First-principles data

r²SCAN predicts that Li2YScO4 [Pmc21] has an E_f of -3.17 eV atom⁻¹.